First-principles data

Task: estimate the r²SCAN result for orthorhombic Ti-Mo-Tc compound Ti3Mo2Tc2 (Cmcm, No. 63).
Answer: net moment 0.00 μB/atom

Task: estimate the r2SCANh result for tetragonal cesium lanthanum telluride CsLaTe4 (P4/nbm, No. 125).
Answer: net moment 0.00 μB/atom

Task: estimate the r²SCAN result for monoclinic hafnium niobium carbide Hf5Nb4C6 (C2/m, No. 12).
Answer: net moment 0.00 μB/atom

Task: estimate the HSE result for rhombohedral bismuth magnesium scandium oxide BiMg2ScO6 (R3, No. 146).
Answer: net moment 0.00 μB/atom

Q: What does HSE06+D3 give for Cd5SeS4 (R3m)?
A: The net moment is 0.00 μB/atom.

Q: What does r2SCAN+D4 give for trigonal lithium silver gallium bromide Li4Ag19GaBr24 (P3m1, No. 156)?
A: The net moment is 0.00 μB/atom.

Q: What does r²SCAN give for orthorhombic TiGeO4 (Cmmm, No. 65)?
A: The net moment is 0.00 μB/atom.

Task: estimate the r²SCAN result for trigonal barium thorium phosphide BaTh5P6 (P-3m1, No. 164).
Answer: net moment 0.00 μB/atom